Calculated properties

We ran HSE06 on Zn4CdS4Se in I-4m2 and found that its mean electron mass is 0.18 m_e.
We ran PBEsol on zinc-blende ZnS in F-43m (+2% [001] uniaxial strain, lateral dimensions fixed) and found that its energy relative to the unstrained cell is 2.238 meV/atom and its uniaxial stress, positive in tension is 2.098 GPa.
We ran SevenNet-0 (machine-learned potential) on PtCs2F2Br2 in Pmm2 and found that its volume is 35.1 Å³/atom.
When BiBa2I in R-3m is calculated with r2SCAN, the volume is 47.4 Å³/atom.